DFT results

| Formula | Space group | System | Functional | Remark | Result |
|---|---|---|---|---|---|
| ordered CuAlSe1.5S0.5 | C2 | point defect F_S | r²SCAN with HSE06 band edges | further charges may be stable | (+/-) thermodynamic transition level above the valence band edge 1.86 eV; (+/-) thermodynamic transition level below the conduction band edge 0.60 eV |
| 4H-SiC | P63mc | Sc on Si's site next to interstitial C | DFT-HSE06 | - | binding energy E_b for (Sc_Si-C_i)⁺ formed from Sc_Si⁻ + C_i²⁺ (positive if bound) 1.69 eV; binding energy E_b for (Sc_Si-C_i)⁰ formed from Sc_Si⁻ + C_i⁺ (positive if bound) 1.10 eV; binding energy E_b for (Sc_Si-C_i)⁻ formed from Sc_Si⁻ + C_i⁰ (positive if bound) 0.62 eV; binding energy E_b for (Sc_Si-C_i)²⁻ formed from Sc_Si⁻ + C_i⁻ (positive if bound) 0.47 eV |